Within ωB97M-V//r2SCAN+rVV10, the reaction C4H12NOSi* + H2 → C4H13NOSi + H* at a full inhibitor layer of bis(dimethylamino)dimethylsilane (bound by SiMe2(NMe2)2 + H* → SiC4H12N* + C2H7N; 1.7 per nm²) on amorphous HfO2 with 6.7 OH per nm² (1.19 nm² cell) (remark: r2SCAN+rVV10 missed its lab check on layers' densities and losses; one patch of a glass that a learned potential made) is found to have an activation barrier (from the adsorbed state) of 1.49 eV, a transition-state energy (relative to the separated reactants) of 1.42 eV, a reaction energy (from the separated reactants to the adsorbed products) of 0.82 eV, a reaction energy (from the separated reactants to the separated products) of 2.40 eV and a desorption energy of the gaseous product of 1.58 eV.
Within r2SCAN+rVV10, Sb-doped polar orthorhombic Hf<sub>0.5</sub>Zr<sub>0.5</sub>O<sub>2</sub> (Pca2₁) with Sb on 12.5% of cation sites and charge-compensating vacancies on 3.12% of O sites (stress-free, single Hf<sub>14</sub>Zr<sub>14</sub>Sb<sub>4</sub>O<sub>62</sub> special quasirandom structure, collective polarization reversal through the Pbcm intermediate with oxygen crossing the cation planes) (remark: not checked against measurements) is found to have a switching barrier of 169.7 meV per formula unit, an energy of the reversed state relative to the start, with the dopants left in place of 34.9 meV per formula unit and a spontaneous polarization (half the charge switched along c) of 75.4 μC/cm².
Within r2SCAN+rVV10//rev-vdW-DF2, the dissociation of adsorbed CH<sub>3</sub>CH<sub>2</sub>CH<sub>2</sub> into adsorbed CH<sub>3</sub>CHCH<sub>2</sub> and H on the Al/Sc-terminated Al<sub>3</sub>Sc(111) surface (remark: the same calculation in rev-vdW-DF2 missed its lab check) is found to have an activation barrier from the adsorbed reactant of 0.85 eV.
Within PBE0-D3(BJ)//ωB97X-D3(BJ), the gas-phase dissociation CuCl(NH3) → CuCl + NH3 (remark: not checked against measurements) is found to have a bond dissociation energy at 0 K of 1.78 eV.
single hydrogen atom at an oxygen vacancy site in amorphous In-Ga-Zn oxide, cation ratio In:Ga:Zn = 1:2:1 (averaged over sites) was studied in DD-PBE0 (remark: a learned potential made the glass; not checked against measurements; some of its traps are shallow in r2SCAN, and may ionise in a larger cell), where its transition level below conduction band (+1/-1) equals -0.13 eV and its transition level below conduction band (+1/-1, after any downhill hop at each charge) equals -0.23 eV.
one Ru atom on free-standing pristine graphene, at 2% biaxial tension was studied in HSE06+rVV10 on r2SCAN+rVV10 geometries (remark: the same calculation in r2SCAN+rVV10 missed its lab check), where its binding energy (at its deepest site, against the free atom, positive if bound) equals 1.62 eV.
Within r2SCAN+rVV10, a free-standing (010) film of 6 cation layers cut from monoclinic (P21/c) ZrO2 (bare) (remark: not checked against measurements) is found to have an effective coordination number in cation layer 1 (counted from the surface, mean of both faces) of 5.2, an effective coordination number in cation layer 2 (counted from the surface, mean of both faces) of 6.4 and an effective coordination number in cation layer 3 (counted from the surface, mean of both faces) of 6.5.
Within optB88-vdW//rev-vdW-DF2, the reaction Rh(CH2CHCHCH2)Cp(g) + 47/2 O3(g) → Rh(s) + 9 CO2(g) + 47/2 O2(g) + 11/2 H2O(g) (remark: this method missed its lab check, putting depositions too far uphill) is found to have an electronic reaction energy of -82.15 eV, a reaction free energy with each gas at 1 bar (200 °C) of -90.98 eV, a reaction free energy with each gas at 1 bar (300 °C) of -92.92 eV and a reaction free energy with each gas at 1 bar (400 °C) of -94.81 eV.
Within GGA-PBEsol, Zn-doped polar orthorhombic ZrO<sub>2</sub> (Pca2₁) with Zn on 6.25% of cation sites and charge-compensating vacancies on 3.12% of O sites (fully relaxed (zero stress), one Zr<sub>30</sub>Zn<sub>2</sub>O<sub>62</sub> SQS realization, single ferroelectric domain, Voigt axes 1 ∥ long lattice vector and 3 ∥ P counted from fluorite) (remark: not checked against measurements) is found to have an elastic constant C11 of 317 GPa, an elastic constant C22 of 351 GPa, an elastic constant C33 of 358 GPa, an elastic constant C23 of 126 GPa, an elastic constant C13 of 103 GPa and an elastic constant C12 of 129 GPa.
the reaction Ti(cyclo[CCHCHCHCH])(CH3)2(Cp)* → Ti(CH3)2(Cp)* + cyclo[CCHCHCHCH]* on Al-terminated Al3Ti(110) was studied in harmonic transition-state theory on r2SCAN+rVV10//rev-vdW-DF2 (remark: the same calculation in rev-vdW-DF2 missed its lab check on barriers; may include the slab's own magnetism; the barrier may be too low, as DFT didn't follow the whole path), where its log10 of the backward rate constant in s⁻¹ (300 °C, per site at unit coverages) equals 4.0.
Within ωB97M-V//r2SCAN+rVV10, the reaction Ru(chd)(CO)2* + H2 → Ru(chd)(CO)(H2)* + CO (with the co-reactant's H-H bond parted) on amorphous Si3N4 with 4.3 NH2 and 4.3 NH per nm², carrying the product of Ru(chd)(CO)3 → Ru(chd)(CO)2* + CO (1.16 nm² surface unit cell) (remark: not checked against measurements; its edge-sharing tetrahedra may be unusually reactive; one patch of a glass that a learned potential made; the slab has a lower form) is found to have a reaction energy (from the separated reactants to the adsorbed products) of 0.74 eV, a reaction energy (from the separated reactants to the separated products) of 1.03 eV and a desorption energy of the gaseous product of 0.29 eV.
F on As's site in zinc-blende GaAs (F-43m) (in its lowest form at each charge) was studied in r²SCAN, where its relaxation volume (charge 0) equals -12.7 Å³, its slope of the formation energy with tensile biaxial strain in the (001) plane (charge 0, minimum over orientations) equals -3 meV/%, its slope of the formation energy with tensile biaxial strain in the (001) plane (charge 0, maximum over orientations) equals 204 meV/%, its slope of the formation energy with tensile strain under uniaxial stress along [110] (charge 0, minimum over orientations) equals -2 meV/% and its slope of the formation energy with tensile strain under uniaxial stress along [110] (charge 0, maximum over orientations) equals 128 meV/%.
Within BEEF-vdW on rescaled rev-vdW-DF2 geometries, In in place of one W atom 1.5 Å below the W(100) surface (remark: the same calculation in rev-vdW-DF2 missed its lab check on pure metals) is found to have a substitution energy (In taken from gaseous InH3 minus 3/2 H2, W returned to solid W) of -0.50 eV and a segregation energy (from the like site 4.6 Å deep, negative if this site is favored) of -0.88 eV.
Within r2SCAN+rVV10, In_4 cluster on TiN(111) with O at 100% of the next-layer N sites (best structure from the search, no reaction with the substrate) (remark: this method missed its lab check; an idealized termination) is found to have a binding energy per atom against isolated adatoms (positive if bound) of -0.24 eV, an energy to detach one atom as an isolated adatom of -0.42 eV, a binding energy per atom against free atoms (positive if bound) of 2.52 eV and an energy to split into adsorbed clusters of 2 and 2 atoms of -0.48 eV.
gaseous TeH(CF3) (name: hydrido(trifluoromethyl)tellurium) was studied in ωB97M-V without VV10//ωB97X-D3(BJ) (remark: not checked against measurements), where its mean static electronic polarizability equals 8.40 Å³.
Within GGA-PBEsol, polar orthorhombic (Pca21) HfO2 with Ti on 6.25% of the cation sites ((111) film at +1% biaxial strain, one quasi-random Hf30Ti2O64 cell, uniform polarization reversal with oxygen crossing the cation planes, through Pbcm) (remark: not checked against measurements) is found to have a switching barrier of 164.5 meV per formula unit, an energy of the reversed state relative to the start, with the dopants left in place of 1.7 meV per formula unit and a spontaneous polarization (half the charge switched along c) of 70.4 μC/cm².
the product complex of the gas-phase ligand exchange ScCl3 + AlI3 → ScCl2I + AlClI2 (singlet) was studied in ωB97X-D3(BJ), where its Al-Cl distance (bond that the reaction forms) equals 2.26 Å and its Al-Cl Mayer bond order (bond that the reaction forms) equals 0.68.
Within ωB97M-V//ωB97X-D3(BJ), the dissociative ionization channel e⁻ + RuH<sub>2</sub>(PF<sub>3</sub>)<sub>4</sub> → RuH<sub>2</sub>(PF<sub>3</sub>)<sub>3</sub>⁺ + PF<sub>3</sub> + 2e⁻ (gas phase, rearranged cation) (remark: not checked against measurements) is found to have a thermochemical threshold energy at 0 K of 9.93 eV.
L12 zirconium trialuminide was studied in RPBE (remark: not checked against measurements), where its product ρλ of resistivity and mean free path (constant mean free path) equals 9.71 ×10⁻¹⁶ Ω m².
an Al(110) substrate with a pseudomorphic Os coating was studied in RPBE (remark: the same calculation in r2SCAN+rVV10 missed its lab check on wetting; the first layer mixes with or tears the substrate; a form with a torn or sheared substrate is lower), where its energy per atom to add monolayer 3 from the unstrained bulk metal equals 0.44 eV and its energy to add 2 monolayers together from the unstrained bulk metal, per cell with one atom in each equals 1.20 eV.
Co at the Σ9 (114)[1-10] symmetric tilt grain boundary in fcc Cu (taking the place of copper atoms, 3.69 solute atoms per square nanometre) was studied in r2SCAN + Landauer transport (remark: this method missed its lab check on pure metals' clean boundaries; a lower structure may exist; the solute hardly binds there; the solute's site lies off the boundary plane; the functionals differ widely on the added resistance; what a magnetic solute adds depends strongly on the functional; may not be converged), where its specific resistance of one spin channel alone (spin up) equals 0.248 fΩ m² and its specific resistance of one spin channel alone (spin down) equals 0.521 fΩ m².
Within optB88-vdW//rev-vdW-DF2, C<sub>2</sub>H<sub>6</sub> on Si-terminated NiSi<sub>2</sub>(111) (remark: the same calculation in rev-vdW-DF2 missed its lab check on binding energies) is found to have a harmonic free energy of adsorption at 10 Pa (200 °C) of 0.69 eV, a harmonic free energy of adsorption at 10 Pa (300 °C) of 0.87 eV and a harmonic free energy of adsorption at 10 Pa (400 °C) of 1.05 eV.
the reaction CH<sub>3</sub>CH<sub>2</sub>CH<sub>2</sub>(a) → CH<sub>3</sub>CH<sub>2</sub>CH(a) + H(a) on Al-terminated γ-TiAl(110) was studied in optB88-vdW//rev-vdW-DF2 (remark: the same calculation in rev-vdW-DF2 missed its lab check), where its activation barrier from the adsorbed reactant equals 0.84 eV.
Within PBEsol on HSE06 geometries, a Cu<sub>Si</sub> center in sinoite (disilicon dinitride oxide) (charge -1, spin 1, about C1 symmetry, nucleus: N with 2 Si at 1.69 Å and 1 Cu at 1.89 Å, 1.89 Å from the atom with the most spin) is found to have an isotropic ¹⁴N hyperfine coupling a of 18.7 MHz, an axial ¹⁴N hyperfine coupling b (A∥ = a + 2b) of 5.46 MHz, a quadrupole coupling eQVzz/h of ¹⁴N of -1.64 MHz and a net spin on the atom (in its Voronoi cell) of 0.325 electrons.